Calculated properties

## CaSO₄ (F4̄3m), -2% uniaxial strain along [111]
GGA-PBE results
remark: doubtful
directional harmonic mean hole mass ⟨1/mh*⟩⁻¹: 3.883 m_0